formula & space group & system & method & remark & phonon-limited resistivity at 300 K [μΩ cm] \\
\hline
CaLaRh2 & P4/mmm & - & GGA-PBEsol & - & 17.5 \\
TiZrGe & Ima2 & - & r²SCAN & - & 29.6 \\
WRhNi$_4$ & F$\bar{4}$3m & - & GGA-PBEsol & - & 30.1 \\
WZrGe2 & P-6m2 & - & r²SCAN & - & 28.7 \\
ZrV$_2$C & Cmcm & in the unit cell of NbV$_2$C & r²SCAN & - & 28.7 \\
TaNiSi & F$\bar{4}$3m & +2% biaxial strain in (001), no Poisson relaxation & r²SCAN & doubtful & 74.8 \\
CsCl-type RhZn & - & - & r²SCAN & - & 4.6 \\
TiZn3 & P4/mmm & - & r²SCAN & - & 12.6 \\
Pd$_2$AgGa & P4/mmm & - & r²SCAN & - & 5.1 \\
ZrRuCu$_2$ & P4/mmm & - & r²SCAN & - & 14.1 \\
MoRu3 & P63/mmc & - & GGA-PBEsol & - & 19.0 \\
Ru$_2$IrNi$_2$Al$_5$ & P4mm & +3% [100] uniaxial strain, lateral dimensions fixed & GGA-PBEsol & - & 14.0 \\